Zn2F5 (zinc fluoride) in Immm
functional: r²SCAN+rVV10
lowest of the three principal plasma energies: 2.06 eV
solar absorptance of a flat surface: 54 %
localized surface plasmon resonance quality factor −ε1/ε2 at 633 nm: 0.63
power reflection coefficient at 633 nm: 42 %

intermetallic OsBe in Pm-3m
functional: DFT (r2SCAN)
ρ: 15.29 g/cm³
decomposition energy (negative if stable): 261 meV atom⁻¹
cohesion energy: 5.97 eV atom⁻¹
total density of states (TDOS) at EF: 0.71 per eV per atom

Zr2CAs in P6_3/mmc
functional: DFT (r2SCAN)
electrical resistivity at 300 K: 40 μΩ-cm

ScSiS in P4/nmm
functional: DFT (PBEsol)
atomic volume: 17 Å^3/atom

RbK2(SeO3)F in Cm
functional: DFT (r2SCAN)
atomic volume: 20 Å^3/atom

LiAl(TeO3)2 in P2_1/c
functional: DFT (r2SCAN)
atomic volume: 12 Å^3/atom

KNaSb2S4 in C2
functional: DFT (r2SCAN)
magnetic moment per atom: 0.0 μB per atom

orthorhombic BaH2
functional: r²SCAN+rVV10
theoretical band gap: 3.2 eV